Ir13Al12Si16 [Pm-3m], neutral Ir vacancy / GGA-PBEsol / total magnetic moment difference (cell with one vacancy minus perfect cell) 0.00 Bohr magnetons
Fe3(BO3)2 [Pnnm] / HSE / calculated electronic band gap 3.14 eV
TiTaN2 [Cm] / r²SCAN / ΔEf -1.55 eV atom⁻¹
theta-Al2O3 / GW (G0W0@r²SCAN) / calculated electronic band gap 8.07 eV; vs expt.: band gap = 7.4 eV (θ)